Calculated properties

Q: What does r2SCAN+rVV10 give for Pb(OH)I in Pnma?
A: The largest principal effective mass of holes is 2.56 mₑ, the energy separation between the highest and second-highest valence bands at the VBM k-point is 0.29 eV, the minimum interband spacing to the next-higher band over near-edge electron states is 0.00 eV and the closest approach in energy of the top valence band to the next lower band around the VBM is 0.00 eV.

Task: estimate the vdW-DF3-opt2 result for GeAsTe in P-3m1.
Answer: D_calc 5.98 g/cm^3, decomposition energy (negative if stable) 17 meV/atom and density of states at the Fermi level 0.06 per eV per atom